Simulation summary

Formula & Symmetry & Case & Method & Change of net moment [μB] \\
\hline
PbSn$_3$Te$_4$ & Pm-3m & neutral point defect V$_\text{Te}$, 1b site (0.5, 0.5, 0.5), under Te-rich conditions & r2SCAN+rVV10 & 0.0 \\
calcite-type BO$_3$V & - & neutral point defect Vac$_\text{O}$, at the O-rich extreme & r2SCAN+U & 0.0 \\